compound  space group  system  functional  magnetic moment of Ti (in the lowest state) [μB]  relaxation volume (in the lowest state) [Å³]  shortest Ti-Al distance (in the lowest state) [Å]
Al  Fm-3m  Ti migration by the vacancy mechanism, on Al's site, paired with a vacancy of Al  r²SCAN  0  -3.6  2.80